Simulation summary

formula; symmetry; case; method; calculated band gap in the presence of spin-orbit coupling [eV]; calculated min. direct gap [eV]
Y0.1In0.9TaO4; P2/c; chemically disordered alloy; HSE06; 5.32; 5.61